DFT results

Y$_{2}$HfGa$_{2}$, (100)-oriented film, about 14 Å thick, orientation given in the ordered crystal's axes, with lead in place of the outermost gallium | HSE03 | vacuum work function 3.48 eV
Ti$_{4}$N$_{3}$ in I4/mmm | AM05 | mean density of states in a window of roughly ±0.4 eV centred on E$_{F}$ 0.525 states/eV per atom